{"compound": "cubic ScZrRuFe", "space_group": "#216", "system": "Zr-site Ta (Ta_Zr), 1 of 8 replaced", "method": "r²SCAN", "remark": "doubtful", "density of states within about 0.4 eV of the Fermi level [states/eV per atom]": 0.612}